First-principles data

Compound	Symmetry	Method	Computed E_gap [eV]	experiment
Rb2CdSnSe4	I-42m	DFT-HSE06	2.70	-
AlH₃V₃	No. 223	DFT-r2SCAN	0.00	-
AuSn₃Te₂	No. 139	r2SCAN+rVV10	0.00	-
Fe₂MnNaO₁₂P₃	No. 15	DFT-HSE06	2.61	-
ZIS	No. 111	DFT-HSE06	2.52	ZnIn2S4 (phase not stated): band gap = 2.2 eV
Au₄Cu₅Rh	No. 123	DFT-r2SCAN	0.00	-
ZnCr5S8	I-4m2	DFT-HSE06	1.07	-
Ba₂Ni₅Sn₄	No. 12	DFT-r2SCAN	0.00	-
Li4CuAuSb2	P-4m2	DFT-r2SCAN	0.00	-
GeO₆V₂	No. 2	GW (G0W0@HSE06)	2.25	-
AgAuPd₂	No. 139	DFT-HSE06	0.00	-
CdO₆PdSr₃	No. 167	DFT-HSE06	3.52	-